Computed values

Formula & Space group & System & Method & Result \\
\hline
monoclinic ZrO2 & P21/c & Hf on Zr's site next to N on O's site, charge +2, spin 1/2, on the O site with 3 Zr at a mean 2.09 Å, about C1 symmetry, nucleus: O with 3 Zr at 2.07 to 2.17 Å, 2.63 Å from the atom with the most spin & PBEsol on HSE06 geometries & ¹⁷O hyperfine coupling (A$_{xx}$ + A$_{yy}$ + A$_{zz}$)/3 -3.56 MHz; anisotropic part b of the ¹⁷O hyperfine interaction (A∥ = a$_{iso}$ + 2b) -5.95 MHz; ¹⁷O quadrupole coupling constant 0.44 MHz; Voronoi atomic spin population ρ 0.040 electrons \\
monoclinic HfO$_{2}$ & - & In$_\text{Hf}$–Zr$_\text{Hf}$, charge +1, spin 1, about C1 symmetry, nucleus: O with 2 Hf at 2.07 to 2.11 Å and 1 O at 2.32 Å, 2.98 Å from the atom with the most spin & HSE06 & ¹⁷O hyperfine coupling (A$_{xx}$ + A$_{yy}$ + A$_{zz}$)/3 -24.4 MHz; anisotropic part b of the ¹⁷O hyperfine interaction (A∥ = a$_{iso}$ + 2b) -47.9 MHz; ¹⁷O quadrupole coupling constant -11.4 MHz; EFG asymmetry (V$_{xx}$ − V$_{yy}$)/V$_{zz}$ 0.30; Voronoi atomic spin population ρ 0.615 electrons; integrated s spin density inside the atomic PAW sphere 0.010 electrons \\